DFT results

| compound | symmetry | case | method | remark | result | experimental value |
|---|---|---|---|---|---|---|
| TiCo | P4/mmm, #123 | under 9 GPa pressure | DFT-PBE | - | theoretical band gap 0.00 eV | TiCo (Pm-3m) at ambient pressure: band gap = 0 eV (a metal, no gap) |
| antimony(III) selenide (Sb2Se3) | - | 2D form | DFT-PBEsol | - | mean electron mass 0.12 electron masses | - |
| Co2Pt3PdSi3 | Amm2, #38 | +1.5% strain applied along the [100] axis | DFT-PBEsol | - | longest distance from Pd to its first shell of neighbours 2.383 Å; mean transverse strain -0.586 % | - |
| h-boron nitride | - | +0.8% strain applied along the [1-100] axis | rev-vdW-DF2 | - | mean electron mass 0.52 electron masses | - |
| TaNbVN3 | P3m1, #156 | +1.2% isotropic strain within the (0001) plane | PW91 | doubtful | density of states within about 0.2 eV of the Fermi level 0.132 states/eV per atom | - |
| vanadium(II) oxide (VO) | R-3m, #166 | +0.5% strain applied along the [0001] axis | DFT-PBE | - | net moment 0.00 μB per atom | - |
| Sn3Ge3Si4 | Imm2, #44 | -0.75% strain applied along the [010] axis | DFT-PBE | - | longest distance from Sn to its first shell of neighbours 2.791 Å; mean transverse strain 0.195 % | - |
| rhombohedral perovskite BiAlO3 | - | under 10 GPa pressure | DFT-r2SCAN | - | theoretical smallest direct gap 3.358 eV | - |